Calculated properties

gaseous Fe(NO)2⁺, doublet, cation of: dinitrosyliron by ωB97X-D3(BJ) -> Fe-N distance (center to ligand) 1.753 Å, N-Fe-N angle 125 degrees
gaseous Fe(acnac)2, acnac: 4-methylamino-3-penten-2-onato by PBE0-D3(BJ) -> Fe-N distance (centre to ligand) 2.015 Å, Fe-O distance (centre to ligand) 1.933 Å, intrinsic atomic orbital charge on the central Fe 1.35 e, Bader charge on the central Fe 1.44 e
gaseous Fe(iPr-amd)⁺, quintet, cation of: (N,N'-diisopropylacetamidinato)iron by ωB97X-D3(BJ) -> Fe-N distance (center to ligand) 1.917 Å, N-Fe-N angle 71 degrees
gaseous Fe(iPr-fmd)2, iPr-fmd: N,N'-diisopropylformamidinato by PBE0-D3(BJ) -> Fe-N distance (centre to ligand) 2.045 Å, intrinsic atomic orbital charge on the central Fe 1.21 e, Bader charge on the central Fe 1.31 e